Calculated properties

[DD-RSH-CAM with spin-orbit coupling] tetragonal Mg8Bi2Te5 in I-4m2: theoretical E_gap = 1.39 eV
[HSE06] tetragonal SnAlAgSe4 in I-4: theoretical E_gap = 2.16 eV; vs expt.: SnAlAgSe4 (tetragonal): band gap 1.85 eV
[HSE06] monoclinic Al2GeO5 in C2/c: theoretical E_gap = 6.18 eV
[HSE06] monoclinic Cs3KLi2P2O8 in P2_1/m: theoretical E_gap = 6.25 eV